Simulation summary

| Compound | Case | Theory | Remark | Result |
|---|---|---|---|---|
| direct dissociation of CF* to adsorbed C and adsorbed F over Ru(0001) | - | RPBE//rev-vdW-DF2 | not checked against measurements | ΔrE for separately adsorbed species -0.17 eV |
| WO2Br(a) → WOBr(a) + O(a) on the W(110) facet | - | r²SCAN+rVV10//rev-vdW-DF2 | this method puts whole depositions too far uphill | ΔrE for separately adsorbed species -1.00 eV |
| (101) face of α-cristobalite (SiO2) bearing 4.9 single silanol groups per square nanometer | reaction OH* + BuSH → SBu* + H2O (BuSH = butanethiol), slab cell with a surface area of 1.63 nm² | HSE06-D3(BJ)//r²SCAN+rVV10 | not checked against measurements; the gaseous product is hardly bound there | ΔE, separated reactants → adsorbed products 0.34 eV |
| the reaction H2* → 2 H* on Mo(110) precovered with 2.7 N(CH3)2 per nm² | 1.12 nm² cell | optB88-vdW//rev-vdW-DF2 | not checked against measurements; an adsorbed state may be short-lived | ΔrE for separately adsorbed species -1.10 eV |
| amorphous HfO2 with 6.7 OH/nm² | reaction O-H* + ZrCl4 → O-ZrCl3* + HCl, slab cell with a surface area of 1.19 nm² | r²SCAN+rVV10 | not checked against measurements; includes a surface proton's move; one patch of a glass that a learned potential made | ΔE, separated reactants → adsorbed products -1.82 eV; reaction energy from the separated reactants to the separated products -1.50 eV; gaseous product desorption energy 0.32 eV |
| the reaction HCOOH* → CHOH* + O* on Ir(211) | - | r²SCAN+rVV10//rev-vdW-DF2 | not checked against measurements | ΔrE for separately adsorbed species -0.67 eV |
| H/O/TiN(111) with a full O layer on the next-layer N sites and an H:O ratio of 1:3, H sitting on O | reaction Mo(CO)6 → Mo(CO)5* + CO, slab cell with a surface area of 0.93 nm² | rev-vdW-DF2//r²SCAN+rVV10 | not checked against measurements | ΔE, separated reactants → adsorbed products 0.19 eV; reaction energy from the separated reactants to the separated products 0.49 eV; gaseous product desorption energy 0.30 eV |
| amorphous MoO3 surface bearing 4.1 OH groups per square nanometer, a model of the native oxide on Mo metal | reaction O-H* + MoCp2H2 → O-MoH(C5H5)2* + H2 (MoCp2H2 = bis(cyclopentadienyl)dihydridomolybdenum), slab cell with a surface area of 1.46 nm² | rev-vdW-DF2//r²SCAN+rVV10 | not checked against measurements; one patch of a glass that a learned potential made | reaction energy from the separated reactants to the separated products -1.16 eV |
| the reaction CH3CHCHC* → CH2CHCHC* + H* on Co/Si-terminated CoSi(100) | - | RPBE//rev-vdW-DF2 | not checked against measurements | ΔrE for separately adsorbed species 0.56 eV |
| reaction of adsorbed SiCH3 with adsorbed H to give adsorbed CH4 and adsorbed Si on the Si-terminated (112) surface of tetragonal MoSi2 | - | RPBE//rev-vdW-DF2 | not checked against measurements; the surface itself rearranges | ΔrE for separately adsorbed species 0.22 eV |
| Si(111), with one F on each top Si atom | etch step (*Si)SiF3 + F2(g) → *SiF + SiF4(g) (F2 breaking the last Si-Si back bond; once the site has reacted with 2 F2), 1.15 nm² cell | RPBE//r²SCAN+rVV10 | not checked against measurements; an adsorbed atom starts beneath the surface; other bonds change too | ΔE from separated reactants to adsorbed products, prior to desorption -6.70 eV |
| Pt(111) with a terrace Cl coverage of 5.6 nm⁻² | etch step *PtCl + *Cl → PtCl2(g) (the Pt is an adatom, and takes Cl from the terrace), A = 1.07 nm² per surface cell | rev-vdW-DF2//r²SCAN+rVV10 | not checked against measurements; its electronic state is in doubt; the open-shell product is less sure | overall reaction energy to the desorbed products 2.90 eV; energy change on desorption of the gaseous product 3.01 eV; desorption energy of the gaseous product from its lowest adsorbed form found 3.29 eV |